Calculated properties

gaseous HfCl4(PMe3)⁻, doublet, anion of: tetrachloro(trimethylphosphine)hafnium / ωB97X-D3(BJ) / Hirshfeld charge on the Hf atom: 0.29 e / least positive Hirshfeld charge on one Cl atom: -0.35 e / most positive Hirshfeld charge on one Cl atom: -0.32 e / Hirshfeld charge on the trimethylphosphine ligand: 0.04 e / Hirshfeld spin population on the Hf atom: 0.72 / lowest Hirshfeld spin population on one Cl atom: 0.02
the reaction MoF6* + SiCl3* → MoF5* + SiCl3F* on Si-terminated tetragonal MoSi2(112) / harmonic transition-state theory on RPBE//rev-vdW-DF2 (remark: the path may rise further; only an estimate, as no saddle converged; further bonds break past the saddle) / log10 of the forward rate constant in s⁻¹ (200 °C, per site at unit coverages): -2.8 / log10 of the forward rate constant in s⁻¹ (300 °C, per site at unit coverages): -0.4 / log10 of the forward rate constant in s⁻¹ (400 °C, per site at unit coverages): 1.3 / log10 of the backward rate constant in s⁻¹ (300 °C, per site at unit coverages): 2.9
CaSn (Cmcm), r2SCAN structure, axes c < a < b / HSE06 + Boltzmann transport with a constant relaxation time (remark: the same calculation in r2SCAN missed its lab check on Hall coefficients for a constant mean free path; a component's sign depends on the scattering that is assumed) / ordinary weak-field Hall coefficient at 295 K (negative if electron-like) (field along a): -9.12 ×10⁻¹⁰ m³/C / ordinary weak-field Hall coefficient at 295 K (negative if electron-like) (field along b): 7.32 ×10⁻¹⁰ m³/C / ordinary weak-field Hall coefficient at 295 K (negative if electron-like) (field along c): 0.990 ×10⁻¹⁰ m³/C / ordinary weak-field Hall coefficient at 295 K (negative if electron-like) (averaged over directions): -0.269 ×10⁻¹⁰ m³/C
dissociation of adsorbed CH₃N(CH₂)CHCHN(CH₂)CH₃ into adsorbed CH₃N(CH₂)CHCN(CH₂)CH₃ and an adsorbed H atom on Ni-terminated δ-Ni₂Si(100) (axes b < a < c) / harmonic transition-state theory on RPBE//rev-vdW-DF2 / log10 of the forward rate constant in s⁻¹ (200 °C): 0.0 / log10 of the forward rate constant in s⁻¹ (300 °C): 2.4 / log10 of the forward rate constant in s⁻¹ (400 °C): 4.1 / log10 of the backward rate constant in s⁻¹ (300 °C, per site at unit coverages): 8.8